Computed values

[PBE+U] CdHfO₃ (cadmium hafnate) [R3c]: theoretical minimum vertical band gap = 2.523 eV
[PBEsol] NaRbSn₂I₆ [P4/mmm]: cell volume per atom = 46.1 Å³ per atom
[r²SCAN+D3(BJ)] Pt₃TeSSe₄ [Cm], at 3 GPa: longest center-to-vertex distance in the Se coordination polyhedron = 2.527 Å, volumetric change = -6.587 %
[LDA] ordered SnS₀.₅Se₁.₅ [P3̄m1], -0.5% isotropic strain within the (0001) plane: direction-averaged hole mass mh (harmonic mean) = 0.531 m_0
[PBEsol] rock salt tin arsenide [Fm3̄m]: cell volume per atom = 23.4 Å³ per atom
[PBE] LuCu₆Al₆ [Immm], +1.6% equibiaxial strain in (001), other strain components zero: avg. NN distance rNN = 2.618 Å, minimum distance from Cu to its nearest neighbors = 2.536 Å, longest center-to-vertex distance in the Cu coordination polyhedron = 2.766 Å
[vdW-DF-cx] VSn₂S₃Se₃ [P3m1]: net spin moment = 0.12 μB per atom
[CHGNet 0.3.0 (machine-learned potential)] LaLuSc₂O₆ [P3̄m1], -0.5% isotropic strain within the (0001) plane: ΔE vs. the undeformed cell = 0.529 meV/atom, mean in-plane stress σ∥ (positive = tensile) = -1.145 GPa
[SevenNet-0 (machine-learned potential)] InGaO₃ [Cm], +1% [010] uniaxial strain: ΔE vs. the undeformed cell = 0.614 meV/atom, uniaxial normal stress (compression negative) = 1.578 GPa
[PBE] AgCl [F-43m], +3% uniaxial strain along [110], other dimensions held: ΔE vs. the undeformed cell = 2.581 meV/atom, uniaxial normal stress (compression negative) = 1.123 GPa
[r2SCAN] HfGeSi₂O₈ [Pmmm], at 20 GPa: direction-averaged hole mass mh (harmonic mean) = 1.572 m_0
[PET-OMat-S (machine-learned potential)] TaV₃O₈ [Cmmm], -1.6% isotropic strain within the (100) plane: ΔE vs. the undeformed cell = 10.13 meV/atom, mean in-plane stress σ∥ (positive = tensile) = -9.711 GPa